Simulation summary

| formula | space group | case | theory | result |
|---|---|---|---|---|
| Ag$_{2}$Rb$_{8}$S$_{8}$W | C2 | - | r2SCAN meta-GGA | bulk modulus K 14 GPa |
| BiKNa$_{2}$O$_{4}$ | P2/c | - | r2SCAN+rVV10 | calculated energy band gap 1.54 eV |
| N$_{3}$ScVY | P3m1 | - | r2SCAN meta-GGA | formation enthalpy -1.70 eV atom⁻¹ |
| MgO$_{6}$Ru$_{2}$ | P4$_{2}$/mnm | - | HSE06 hybrid DFT | calculated smallest direct band-gap energy E$_{g}$,dir 1.45 eV |
| HfTa2W4 | P1 | - | r2SCAN meta-GGA | atomic volume 17.4 Å^3/atom |
| B$_{8}$Ni | C2/m | - | r2SCAN meta-GGA | ρ$_{calc}$ 3.62 g/cm3; energy above the lowest-energy combination of other phases 92 meV atom⁻¹; cohesive energy of the solid 5.98 eV atom⁻¹; total density of states (TDOS) at E$_{F}$ 0.14 per eV per atom |
| NaZnP | P63/mmc | type: half-Heusler | the RPA on a second structure type (on r2SCAN's orbitals) | RPA-calculated relative energy E$_{rel}$ of the C1_b (half-Heusler) structure 172 meV atom⁻¹; absolute RPA energy difference from the half-Heusler structure 172 meV atom⁻¹ |
| Ni2OH2 | Cmm2 | - | r2SCAN+rVV10 | formation enthalpy -0.59 eV atom⁻¹ |
| AuCrCuO$_{5}$ | R-3 | - | r2SCAN+U | maximum local magnetic moment 0.87 μB; volume magnetization μ$_{0M}$ 0.00 T; energy of the lowest non-ferromagnetic order relative to the ferromagnetic state -17 meV per magnetic atom |
| Ag2SnTe3 | P-3m1 | - | r2SCAN+rVV10 | atomic volume 26.2 Å^3/atom |
| AsCd$_{3}$Cr$_{9}$S$_{15}$ | Pm | - | r2SCAN meta-GGA | maximum local magnetic moment 2.97 μB; volume magnetization μ$_{0M}$ 0.58 T; energy of the lowest non-ferromagnetic order relative to the ferromagnetic state 8 meV per magnetic atom |
| BiGa$_{3}$O$_{6}$ | Cmc2$_{1}$ | - | r2SCAN+rVV10 | atomic volume 12.8 Å^3/atom |
| KCuFe$_{2}$Se$_{4}$·H$_{2}$O | P4$_{1}$ | - | r2SCAN meta-GGA | formation enthalpy -0.73 eV atom⁻¹ |
| Fe2Rh | Cmmm | - | r2SCAN meta-GGA | shear modulus 107 GPa; Young's modulus 274 GPa |
| S$_{5}$SiTi$_{2}$ | R-3m | - | r2SCAN+rVV10 | atomic volume 19.4 Å^3/atom |
| Ni2Pt3 | Cmmm | - | r2SCAN meta-GGA | atomic volume 13.6 Å^3/atom |